DFT results

amorphous SiO2 with 4.1 OH per nm², reaction O-H* + Ta(NtBu)(NMe2)3 → O-Ta(NHtBu)(NMe2)3* (Ta(NtBu)(NMe2)3 = (tert-butylimido)tris(dimethylamido)tantalum) at a full inhibitor layer of (dimethylamino)trimethylsilane (bound by SiMe3(NMe2) + H* → SiC3H9* + C2H7N; 2.8 per nm²), 1.45 nm² cell
functional: optB88-vdW//r2SCAN+rVV10
remark: not checked against measurements; one patch of a glass that a learned potential made; the slab has a lower form
energy of the transition state with respect to the separated reactants: 1.44 eV
activation energy E_a referenced to the adsorbed state: 2.37 eV
adsorbed-product state energy with respect to the isolated reactants: 0.91 eV

Cu(111) (clean surface), reaction [C4H9S]* + Ru(tmm)(CO)3 → [C4H9S]Ru(tmm)(CO)2* + CO (Ru(tmm)(CO)3 = tricarbonyl(trimethylenemethane)ruthenium) at a full inhibitor layer of butanethiol (bound by BuSH → C4H9S* + ½ H2; 6.1 per nm²), less one molecule per cell,, surface cell area 1.48 nm², p = 10 Pa
functional: transition-state theory on r2SCAN+rVV10
remark: not checked against measurements; with estimated vibrations
log10 of the attempt frequency for desorption of the volatile product in s⁻¹ at 250 °C: 14.5
log10 of the desorption rate constant of the gaseous product in s⁻¹ at 250 °C: 9.0

bare W(110), MoO2Br2 adsorbed on a full inhibitor layer of (dimethylamino)trimethylsilane (bound by SiMe3(NMe2) → SiC5H14N* + ½ H2; 2.0 per nm²), 1.48 nm² cell
functional: rev-vdW-DF2//r2SCAN+rVV10
remark: not checked against measurements
E_ads of the molecule (negative = bound): -3.97 eV

(2×2) oxygen-covered Ru(0001) surface (¼ ML in threefold hcp sites), reaction Hf(OtBu)4 → Hf(OtBu)3* + OtBu* (Hf(OtBu)4 = tetrakis(tert-butoxo)hafnium), lateral cell area: 1.76 nm²
functional: r2SCAN+rVV10
remark: this method missed its lab check on barriers; the saddle covers only part of the step; the saddle may be that of another motion
energy of the transition state with respect to the separated reactants: -1.94 eV

a-HfO2 (6.7 OH/nm²), reaction [C5H7O2]* + HfCpCl3 → Cl* + [C5H7O2]Hf(C5H5)Cl2* (HfCpCl3 = trichloro(cyclopentadienyl)hafnium) at a full inhibitor layer of acetylacetone (enol) (bound by Hacac + OH* → C5H7O2* + H2O; 3.3 per nm²), less one molecule per cell,, lateral cell area: 1.19 nm²
functional: HSE06-D3(BJ)//r2SCAN+rVV10
remark: not checked against measurements; a higher saddle may lie on the way; an unconfirmed saddle; one patch of a glass that a learned potential made
energy of the transition state with respect to the separated reactants: 0.40 eV
activation energy E_a referenced to the adsorbed state: 1.05 eV

H-passivated Si(110) with a single H bonded to every outermost Si atom, reaction Si-H* + Hf(MeCp)2Me(OMe) → Si-Me* + HfH(MeCp)2(OMe) (Hf(MeCp)2Me(OMe) = methoxo(methyl)bis(methylcyclopentadienyl)hafnium), lateral cell area: 1.25 nm²
functional: rev-vdW-DF2//r2SCAN+rVV10
remark: not checked against measurements
adsorbed-product state energy with respect to the isolated reactants: -0.89 eV
reaction energy to the fully separated products, referenced to the separated reactants: -0.22 eV
ΔE_des (gaseous product): 0.67 eV

TiN (100), bare, Mo(CO)6 adsorbed on a full inhibitor layer of benzotriazole (bound by benzotriazole → C6H4N3* + ½ H2; 5.0 per nm²), surface cell area 1.78 nm², p = 10 Pa
functional: transition-state theory on optB88-vdW//r2SCAN+rVV10
remark: not checked against measurements; with estimated vibrations
log10 of the equilibrium site occupancy (fraction of sites) by the intact molecule at 250 °C, neglecting reactions: -8.5

model native oxide of Mo: a-MoO3, 4.1 OH nm⁻², reaction Ru(tmm)(CO)3 → Ru(tmm)(CO)2* + CO (Ru(tmm)(CO)3 = tricarbonyl(trimethylenemethane)ruthenium) at a full inhibitor layer of 3-hexyne (bound by hexyne + H* → C6H11*; 2.7 per nm²), less one molecule per cell,, surface cell area 1.46 nm², p = 10 Pa
functional: transition-state theory on optB88-vdW//r2SCAN+rVV10
remark: not checked against measurements; an unconfirmed saddle; one patch of a glass that a learned potential made; with estimated vibrations
lg(r_net / s⁻¹) per site, competing pathways excluded, T = 250 °C: -8.9
lg(r_net / s⁻¹) per site, competing pathways excluded, T = 350 °C: -7.4

H-terminated Si0.5Ge0.5(100)-(2×1) (one H per dimer atom), reaction Si3H8 → SiH(SiH3)2* + H* (opening one of the surface's Si-Ge bonds), lateral cell area: 1.22 nm²
functional: r2SCAN+rVV10
remark: this method missed its lab check on barriers; one random arrangement of the alloy
activation energy E_a referenced to the adsorbed state: 2.06 eV
energy of the transition state with respect to the separated reactants: 1.61 eV

wurtzite CoO(0001) with 5.7 bridging OH per nm² (a model of native cobalt oxide), reaction MoCl5 → MoCl4* + Cl* at a full inhibitor layer of 3-hexyne (bound by hexyne + H* → C6H11*; 2.8 per nm²), lateral cell area: 1.40 nm²
functional: r2SCAN+rVV10
remark: not checked against measurements; from a constrained structure, not a true saddle; its electronic state is in doubt; the adsorbed precursor is ionized, so this holds only at about one per cell
activation energy E_a referenced to the adsorbed state: 1.39 eV

distorted cubic TaN(100), bare, reaction C4H10O3P* + H2O → BuPO3H2 + OH* at a full inhibitor layer of butylphosphonic acid (bound by BuPO3H2 → PC4H10O3* + ½ H2; 5.2 per nm²), lateral cell area: 1.54 nm²
functional: RPBE//r2SCAN+rVV10
remark: r2SCAN+rVV10 missed its lab check on layers' densities and losses; a structure isn't fully relaxed; other bonds change too; the ideal slab's distortion is peculiar to this cell; the reference surface relaxed to a lower form
reaction energy to the fully separated products, referenced to the separated reactants: 0.38 eV
ΔE_des (gaseous product): -0.66 eV

bare noncrystalline Al2O3, reaction Ru(EtCp)2 → Ru(EtCp)* + EtCp* (Ru(EtCp)2 = bis(ethylcyclopentadienyl)ruthenium) at a full inhibitor layer of aniline (bound by aniline → C6H6N* + H*; 2.7 per nm²), less one molecule per cell,, lateral cell area: 1.11 nm²
functional: rev-vdW-DF2//r2SCAN+rVV10
remark: not checked against measurements; an unconfirmed saddle; one patch of a glass that a learned potential made
energy of the transition state with respect to the separated reactants: 2.97 eV
ΔE_TS = E_TS(with inhibitor) − E_TS(without inhibitor), best site on each surface: 2.26 eV

model Ru native oxide: disordered RuO2 overlayer on Ru(0001), 3.8 OH per nm², reaction [C4H9S]* + MoCl5 → Cl* + [C4H9S]MoCl4 at a full inhibitor layer of butanethiol (bound by BuSH + OH* → C4H9S* + H2O; 3.8 per nm²), surface cell area 1.57 nm², p = 10 Pa
functional: transition-state theory on optB88-vdW//r2SCAN+rVV10
remark: not checked against measurements; an unconfirmed saddle; its electronic state is in doubt; one patch of a glass that a learned potential made; the adsorbed precursor is ionized, so this holds only at about one per cell; with estimated vibrations
Arrhenius activation energy for reaction from the adsorbed state (400 °C): 0.23 eV
log10 of the forward rate constant from the adsorbed state (s⁻¹) at 400 °C: 9.4